PBEsol on HSE06 geometries gives N on Al's site in wurtzite AlN (P63mc) (charge -3, spin 1/2, about C1 symmetry, nucleus: Al with 4 N at 1.79 to 1.89 Å, 1.79 Å from the atom with the most spin) (remark: the isotropic part lacks core polarization) an isotropic ²⁷Al hyperfine coupling a of 55.4 MHz and an axial ²⁷Al hyperfine coupling b (A∥ = a + 2b) of 6.94 MHz.
ωB97M-V//ωB97X-D3(BJ) gives the gas-phase dissociation Zn(dmae)2 → Zn(dmae) + dmae (dmae: 2-dimethylaminoethoxo) (remark: not checked against measurements) a bond dissociation energy at 0 K of 4.26 eV.